Computed values

We ran DFT-r2SCAN on the magnesium cadmium selenide MgCd2Se3 (Cmc2_1) and found that its hydrogenic donor binding energy is 31.7 meV, its effective donor Bohr radius a_D is 26.5 angstrom and its effective static dielectric constant seen by a point charge is 8.6.

We ran r2SCAN+rVV10 on the lithium titanium chloride LiTi2Cl6 (P-31m) and found that its E_form is -2.01 eV atom⁻¹.

We ran DFT-r2SCAN on the lead yttrium oxide PbY2O2 (I4/mmm) and found that its average volume per atom is 20.6 Å³ per atom.

We ran r2SCAN+rVV10 on the lithium promethium antimonide LiPmSb2 (P4/nmm) and found that its modulus of rigidity is 34 GPa and its elastic modulus is 85 GPa.

We ran the study of doping limits (r2SCAN, against HSE06's band edges) on wurtzite-stannite Cu2CdGeS4 (Pmn21) and found that its E_F − E_V at the p-type doping limit is 0.17 eV and its n-type doping limit below the CBM is 0.61 eV.

When HfSn7O40S8 (P-1) is calculated with r2SCANh, the E_form is -1.64 eV atom⁻¹.

When the (10-10) face of tantalum gallium carbide Ta3GaC2 (P6_3/mmc) is calculated with the study of adsorption in HSE06 (starting from r2SCAN's structures), the DFT-HSE06 adsorption energy of atomic hydrogen is -0.20 eV, the DFT-HSE06 adsorption energy of atomic nitrogen is -1.25 eV and the hydrogen adsorption energy minus nitrogen adsorption energy with the HSE06 hybrid functional is 1.055 eV.

We ran DFT-r2SCAN on RhPSe (P2_13) and found that its E_form is -0.74 eV atom⁻¹.

When the (110) surface of CuAlTe2 (I-42d) (atoms: as cut, against: CdTe) is calculated with HSE06, as a correction to r2SCAN+rVV10, the HSE06 depth of the valence band maximum below the vacuum level is 5.12 eV and the HSE06 electron affinity is 2.86 eV.

We ran DFT-r2SCAN on ScZrRu2 (Fm-3m) and found that its modulus of rigidity is 83 GPa and its elastic modulus is 215 GPa.

When Mg3TiO4 (Pm-3m) is calculated with DFT-r2SCAN, the total magnetic moment per atom is 0.00 μB/atom.

We ran BEEF-vdW, on RPBE's structures on the (0001) face of manganese iron silicide Mn4FeSi3 (P-31m) and found that its adsorption energy ΔE_O calculated with the BEEF-vdW functional is -0.59 eV.

We ran DFT-r2SCAN on the (001) face of intermetallic HfGa (Pbcm) and found that its surface energy σ is 1.91 J/m2.

When Ag16BiGa7B8S32 (I-4) is calculated with DFT-HSE06, the calculated VBM–CBM gap is 2.04 eV.

We ran DFT-r2SCAN on D03 CoFe3 and found that its E_form is -0.11 eV atom⁻¹.

We ran DFT-r2SCAN on ordered Fe3Ge0.5Si0.5 (P4/mmm) and found that its total magnetic moment per atom is 1.78 μB/atom.